We ran rev-vdW-DF2 on MeCpH adsorbed on Ir(111) (MeCpH: 1-methylcyclopentadiene) and found that its shortest C-Ir distance (adsorbate C, surface Ir) is 2.13 Å and its length of the longest C-C bond within the adsorbed species is 1.53 Å.